Within DD-PBE0 on HSE06 geometries, Sc on Sn's site in rutile SnO2 (P42/mnm) (charge 0, spin 1/2, about Cs symmetry, nucleus: Sc with 6 O at 2.02 to 2.26 Å, part of the defect, 2.26 Å from the atom with the most spin) (remark: not checked against measurements) is found to have an eQV_zz/h at the ⁴⁵Sc nucleus of -21.3 MHz.

Within PBEsol on HSE06 geometries, substitutional scandium on the hafnium site complexed with substitutional tantalum on the hafnium site in ordered Hf0.5Zr0.5O2 (Pc) (polar orthorhombic phase, Hf and Zr in alternate (001) planes, charge -1, spin 1/2, about C1 symmetry, nucleus: Sc with 7 O at 2.07 to 2.39 Å, part of the defect, 3.52 Å from the atom with the most spin) (remark: not checked against measurements) is found to have an eQV_zz/h at the ⁴⁵Sc nucleus of -12.7 MHz.

Substitutional scandium on the zirconium site complexed with substitutional yttrium on the zirconium site in monoclinic zirconium oxide (charge -1, spin 1/2, about C1 symmetry, nucleus: Sc with 7 O at 2.08 to 2.28 Å, part of the defect, 2.15 Å from the atom with the most spin) was studied in DFT-HSE06 (remark: not checked against measurements; this charge is never the stable one), where its eQV_zz/h at the ⁴⁵Sc nucleus equals 7.18 MHz and its quadrupolar asymmetry parameter ηQ equals 0.52.

Within DD-PBE0 on HSE06 geometries, substitutional scandium on the gallium site complexed with a gallium vacancy in wurtzite gallium(III) nitride (charge -1, spin 1, about Cs symmetry, nucleus: Sc with 4 N at 1.97 to 2.16 Å, part of the defect, 4.56 Å from the atom with the most spin) (remark: not checked against measurements; the sign means little, as η is near 1) is found to have an eQV_zz/h at the ⁴⁵Sc nucleus of 23.4 MHz.

Within DD-PBE0 on HSE06 geometries, substitutional scandium on the silicon site complexed with fluorine in an interstitial position in 4H-carborundum (4H polytype, charge +1, spin 1/2, on the quasi-cubic site of Si, about Cs symmetry, nucleus: Sc with 1 F at 1.88 Å, 4 C at 2.06 to 2.20 Å and 3 Si at 2.60 Å, part of the defect, 2.17 Å from the atom with the most spin) (remark: not checked against measurements) is found to have an eQV_zz/h at the ⁴⁵Sc nucleus of -22.5 MHz.

Within r2SCAN on HSE06 geometries, substitutional lanthanum on the hafnium site complexed with substitutional scandium on the hafnium site in m-hafnium dioxide (charge -1, spin 1/2, about C1 symmetry, nucleus: Sc with 7 O at 2.03 to 2.63 Å, part of the defect, 2.04 Å from the atom with the most spin) (remark: not checked against measurements; this charge is never the stable one) is found to have an eQV_zz/h at the ⁴⁵Sc nucleus of 13.8 MHz.

Within r2SCAN on HSE06 geometries, substitutional scandium on the germanium site in tetragonal germanium oxide (charge 0, spin 1/2, about Cs symmetry, nucleus: Sc with 6 O at 1.96 to 2.16 Å, part of the defect, 2.16 Å from the atom with the most spin) (remark: not checked against measurements) is found to have an eQV_zz/h at the ⁴⁵Sc nucleus of -21.6 MHz.